{"compound": "hexagonal Sc6In2N5", "space_group": "P63/mmc, #194", "method": "r²SCAN", "compression modulus [GPa]": 144}
{"compound": "rhombohedral Bi2GeS4", "space_group": "R-3m, #166", "method": "r²SCAN+rVV10", "formation energy [eV/atom]": -0.3}
{"compound": "tetragonal Zr4PdCuGe4P2S2", "space_group": "P-4m2, #115", "method": "r²SCAN", "net magnetic moment μ [μ_B/atom]": 0.0}
{"compound": "tetragonal Ti5Ge4", "space_group": "P41212, #92", "system": "elements: metals", "method": "r²SCAN", "formation energy E_f of the most favorable swap defect between two different elements [eV]": 4.18}
{"compound": "orthorhombic InBF4", "space_group": "Pnma, #62", "system": "(210) surface plane", "method": "r²SCAN+rVV10", "surface energy [J/m^2]": 0.2}
{"compound": "trigonal TiHgInB", "space_group": "P-3m1, #164", "method": "r²SCAN", "formation energy [eV/atom]": -0.4}
{"compound": "monoclinic Ba4Sr4Y4Al3SiO17N2F", "space_group": "Cm, #8", "method": "HSE", "theoretical minimum direct energy gap [eV]": 3.90, "theoretical E_gap with SO coupling [eV]": 3.86}
{"compound": "LuPa3N4", "space_group": "P4/nmm", "system": "(112) surface", "method": "r²SCAN", "surface energy [J/m^2]": 1.8}
{"compound": "tetragonal Li5CuS3", "space_group": "I-4m2, #119", "method": "HSE", "theoretical minimum direct energy gap [eV]": 3.60, "ρ_calc [g cm⁻³]": 2.41, "energy above the convex hull of competing phases [meV atom⁻¹]": 4}
{"compound": "hexagonal NaSc18S21", "space_group": "P-62m, #189", "method": "r²SCAN+rVV10", "formation energy [eV/atom]": -2.1}
{"compound": "monoclinic Y3Pd7Si9", "space_group": "C2, #5", "method": "r²SCAN", "ρ_calc [g cm⁻³]": 6.26, "cohesive energy per atom [eV/atom]": 5.10, "density of states at the Fermi level [per eV per atom]": 0.414}
{"compound": "monoclinic Na6(O2)2(SeO4)", "space_group": "P21/m, #11", "system": "no spin", "method": "r²SCAN", "average volume per atom [Å³ per atom]": 14}
{"compound": "monoclinic FePd6", "space_group": "C2/m, #12", "method": "r²SCAN", "formation energy [eV/atom]": -0.1}
{"compound": "hexagonal Cr3B5", "space_group": "P-62m, #189", "method": "a learned potential, on slabs that it relaxed and DFT didn't", "area-weighted surface energy of the Wulff shape (MLIP-relaxed slabs, no DFT relaxation) [J/m^2]": 2.43, "surface area share of the dominant form in the equilibrium morphology (slabs relaxed by ML potential, not DFT) [%]": 99, "flatness of the equilibrium crystal shape from slabs relaxed with a machine-learning potential rather than DFT": 1.13, "elongation of the equilibrium crystal shape from slabs relaxed with a machine-learned potential rather than DFT": 1, "sphericity of the equilibrium crystal shape from slabs relaxed with a machine-learning potential rather than DFT": 0.88}
{"compound": "tetragonal ZrTa4As", "space_group": "P4/nmm, #129", "method": "GGA-PBEsol", "formation energy [eV/atom]": -0.2}
{"compound": "orthorhombic CuTaO3", "space_group": "Pnma, #62", "method": "r²SCAN", "formation energy [eV/atom]": -2.2}